First-principles data

Q: What does DFT-HSE06 give for trigonal Sc2O2S (P-3m1, No. 164) ((0001)-plane biaxial strain: +1.5%)?
A: The calculated E_g is 3.30 eV.

Q: What does r2SCAN0 give for tetragonal LiCuSc2Se4 (I-42m, No. 121) (applied [100]–[001] shear of +1.8%)?
A: The calculated E_g is 3.50 eV.

Q: What does DFT-HSE06 give for KNaZn2As2 (P-3m1)?
A: The calculated E_g is 1.28 eV.

Task: estimate the DFT-HSE06 result for trigonal Pt3Pd2 (P-3m1, No. 164).
Answer: calculated E_g 0.00 eV